Simulation summary

Formula  Symmetry  System  Functional  Remark  Result
amorphous In-Ga oxide (In:Ga = 1:2)  -  H atom (neighbours Ga at 1.61 Å (which has 4 O), Ga at 1.84 Å (4 O); nearest O at 2.28 and 2.45 Å) at an O vacancy holding two H (charge 0; as two H on metals; the missing O was bonded to 3 Ga; nearest metals Ga at 1.9 Å, Ga at 2.3 Å, Ga at 2.7 Å, Ga at 3.0 Å and Ga at 3.3 Å)  HSE06 on r²SCAN geometries  such values missed their lab check, which had only other elements; a learned potential made the glass; includes a lasting rearrangement of the glass  electric quadrupole coupling constant C_Q of the ²H nucleus 0.082 MHz; ηQ 0.30
zinc-blende GaAs  F-43m  Ir on Ga's site, charge +1, spin 1/2, about C3v symmetry, nucleus: As with 4 Ga at 2.45 to 2.46 Å, 6.22 Å from the atom with the most spin, mean of 3 alike  HSE06  sensitive to the k-mesh  Voronoi atomic spin population ρ 0.017 electrons; s-orbital spin population in the atom's PAW sphere 0.002 electrons; integrated p spin density inside the atomic PAW sphere 0.008 electrons
hydroxylated α-quartz SiO2(0001) surface with a geminal silanol density of 9.7 OH/nm²  -  etch step (*O)SiF3 + HF(g) + HF(g) → *OH + HF(g) + SiF4(g) (HF breaking the last Si-O back bond, with a second HF as the proton's relay; once the site has reacted with 1 HF), in-plane supercell area: 1.44 nm2  HSE06-D3(BJ)//r²SCAN+rVV10  r2SCAN+rVV10 missed its lab check on barriers; a higher saddle may lie on the way; other bonds change too; the saddle covers only a later part of the step  activation energy from the adsorbed state 0.96 eV; ΔETS (relative to the separated reactants) -0.04 eV; overall barrier including desorption (largest rise from any state to a later one) 0.96 eV
reaction Zr(CH3O)(MeCp)2(CH3)* + H* → Zr(CH3O)(MeCp)(CH3)* + MeCpH* on Si-terminated ZrSi2(021) (axes c < a < b)  -  MeCpH: 1-methylcyclopentadiene  harmonic transition-state theory on optB88-vdW//rev-vdW-DF2  the same calculation in rev-vdW-DF2 missed its lab check on barriers; the path may rise further; only an estimate, as no saddle converged  common logarithm of the rate constant of the forward reaction in s⁻¹ per site, at 200 °C and unit coverages -9.5; common logarithm of the rate constant of the forward reaction in s⁻¹ per site, at 300 °C and unit coverages -5.5; common logarithm of the rate constant of the forward reaction in s⁻¹ per site, at 400 °C and unit coverages -2.6; log₁₀(k_−1/s⁻¹), reverse step, per site with θ = 1 for each reacting adsorbate, T = 300 °C -7.5
amorphous indium zinc oxide with an atomic In:Zn ratio of 1:2  -  O atom (bonded to 3 In and 1 Zn; 2.95 Å from the defect) at an O vacancy holding one H (charge -1; as H on metal; the missing O was bonded to 5 Zn; nearest metals Zn at 1.8 Å, Zn at 1.9 Å, Zn at 2.1 Å, Zn at 2.2 Å and Zn at 2.3 Å)  r2SCAN  not checked against measurements; a learned potential made the glass; it may ionize in a larger cell; metals trap two of the electrons, and in HSE06 such forms are almost never as stable as charge +1; without the cell's charged background, about 0.2 eV higher per unit of positive charge; with the core hole its sign may differ  O 1s binding energy shift in the initial-state approximation, relative to the O mean in the pristine film 0.17 eV; initial-state chemical shift of the O 1s XPS binding energy from the same atom's defect-free value -0.07 eV
scission by aqueous HF2⁻ of the Zr–N bond in a ZrF3-NH2 cluster modeling the oxidized surface of zirconium nitride  -  explicit solvation by 3 further H2O, 1 mol dm⁻³ etchant, mechanism in which the metal first coordinates the new ligand  r²SCAN-D4/SMD//B3LYP-D4  this method missed its lab check; includes the metal's uptake of water; the metal may hold too few waters  ΔG(separated reactants → reactant complex) at 25 °C -142.5 kJ/mol; relative Gibbs energy of TS1 (Zr-F bond forming and H transfer, 25 °C, separated reactants taken as zero) -121.7 kJ/mol; ΔG(INT1) at 25 °C relative to separated reactants (scissile bond intact, incoming non-water ligand coordinated to the metal) -174.5 kJ/mol; Gibbs energy of the Zr–F bond-forming transition state (TS2) at 25 °C measured from the reactants at infinite separation -150.8 kJ/mol; relative Gibbs energy ΔG of INT2 (bond uncleaved, incoming non-water group bound to the metal, 25 °C, separated reactants as zero) -206.1 kJ/mol; TS3 free energy vs. free reactants (Zr-N bond rupture, 25 °C) -165.7 kJ/mol
bixbyite-structure In2O3(111) surface hydroxylated with 3.4 bridge-bonded OH per nm²  -  reaction OH* + tBuOH → OtBu* + H2O (surface group's replacement), 1.78 nm² simulation cell  transition-state theory on rev-vdW-DF2//r²SCAN+rVV10  not checked against measurements; the barrier may be largely the molecule's release from another site; the product isn't quite the equation's; the products lie above the transition state  log k (base 10, s⁻¹) referenced to the adsorbed state, T = 100 °C 9.1; log k (base 10, s⁻¹) referenced to the adsorbed state, T = 200 °C 9.9; log k (base 10, s⁻¹) referenced to the adsorbed state, T = 300 °C 10.4; log k (base 10, s⁻¹) referenced to the adsorbed state, T = 400 °C 10.7
amorphous gallium zinc oxide with an atomic Ga:Zn ratio of 1:1  -  O atom (neighbours Ga at 1.83 Å (which has 4 O), Zn at 1.91 Å (4 O), Zn at 1.94 Å (3 O); 3.03 Å from the defect) at an O vacancy (charge 0; the missing O was bonded to 1 Ga and 2 Zn; nearest metals Ga at 1.5 Å, Zn at 1.6 Å, Zn at 1.8 Å, Zn at 2.9 Å and Zn at 3.8 Å)  HSE06 on r²SCAN geometries  such values missed their lab check; a learned potential made the glass  oxygen-17 quadrupolar coupling C_Q 5.74 MHz; ηQ 0.74
gas-phase reaction RhCl3F3 + HCl → RhCl4F2 + HF  -  -  ωB97X-D3(BJ)  a ground state's spin is unsure; a species has a lower, rearranged form  ΔS of reaction at 1 bar and 298 K -13.5 J/(mol K); zero-point energy correction to the reaction enthalpy 3.8 kJ/mol
amorphous 1:4:1 indium-gallium-zinc oxide  -  Ga atom (bonded to 4 O; 3.74 Å from the defect) at an O vacancy (charge +2; the missing O was bonded to 3 Ga; nearest metals Ga at 1.6 Å, Ga at 2.3 Å, Ga at 3.0 Å, Ga at 3.2 Å and Ga at 3.3 Å)  r2SCAN  not checked against measurements; a learned potential made the glass; includes a lasting rearrangement of the glass; without the cell's charged background, about 0.2 eV higher per unit of positive charge; with the core hole its sign may differ  Ga 1s binding energy shift in the initial-state approximation, relative to the Ga mean in the pristine film 0.37 eV; initial-state chemical shift of the Ga 1s XPS binding energy from the same atom's defect-free value 0.01 eV
periclase (MgO)  -  Ge at the Mg position, charge +1, spin 1/2, about Oh symmetry, nucleus: Mg with 6 O at 2.07 to 2.13 Å, 3.01 Å from the atom with the most spin, mean of 12 alike  r²SCAN on HSE06 geometries  this charge is never the stable one; the isotropic part lacks core polarization  ²⁵Mg isotropic hyperfine coupling constant 0.41 MHz; b(²⁵Mg) = (A∥ − a)/2 -0.08 MHz
adsorbed HCOOH → adsorbed CHOH + adsorbed O on Ru(10-15) bearing 2.4 Me-amd ligands per nm²  -  1.69 nm² cell, Me-amd: N,N'-dimethylacetamidinate  r²SCAN+rVV10//rev-vdW-DF2  the same calculation in rev-vdW-DF2 missed its lab check on clean surfaces' barriers; the clean surface was searched harder than the layer; the clean surface's cell may differ in width  ETS(covered) − ETS(clean), both relative to the gas phase 0.35 eV
amorphous sp²-bonded BN  -  reaction B-N + H2S → B-SH + H-N of one molecule with one B-N bond, at one 1.48 Å bond picked for a low transition state and for a low product, with the attacked B bonded to 3 N, and the leaving N to 3 B at angles of 102° and 143° to the bond  r²SCAN+rVV10  the glass is a bond-switching model; the highest of 2 saddles  ZPE correction to the TS energy (relative to the gas-phase molecule and the empty glass) 0.07 eV
amorphous gallium zinc oxide with an atomic Ga:Zn ratio of 1:5  -  Zn atom (bonded to 5 O; to 4 O without the defect; 3.56 Å from the defect) at interstitial H (charge -1; as H on metal; nearest metals Zn at 1.6 Å, Zn at 1.7 Å, Ga at 3.3 Å, Zn at 3.4 Å and Zn at 3.5 Å)  r2SCAN  not checked against measurements; a learned potential made the glass; usually not the lowest form at this charge; includes a lasting rearrangement of the glass; without the cell's charged background, about 0.2 eV higher per unit of positive charge; with the core hole its sign may differ  Zn 1s binding energy shift in the initial-state approximation, relative to the Zn mean in the pristine film -0.12 eV; initial-state chemical shift of the Zn 1s XPS binding energy from the same atom's defect-free value -0.40 eV
amorphous GeSe2  -  reaction Se-Se + HBr → Se-Br + H-Se of one molecule with one Se-Se bond, at one 2.41 Å bond picked for a low transition state, with the attacked Se bonded to 1 Ge and 1 Se, and the leaving Se to 1 Ge and 1 Se at an angle of 86° to the bond, with the molecule beside it, before it reacts  r²SCAN+rVV10  a learned potential made the glass  Bader atomic charge Q of the attacked selenium centre -0.22 e; Bader effective charge of the departing Se atom -0.33 e; atoms-in-molecules (AIM) net charge of the molecule's bromine -0.28 e; partial charge (Bader) on the transferred H 0.18 e
aqueous reaction with reactants SiF3(SiH2PH2) and H2O2 and products SiF3(OSiH2PH2) and H2O  -  1 M undissociated species in pure water, implicit solvent only  DLPNO-CCSD(T)/CBS//B3LYP-D4 plus ωB97M-V/SMD solvation  checked against only a few measurements  ΔG of reaction (25 °C) -549.3 kJ/mol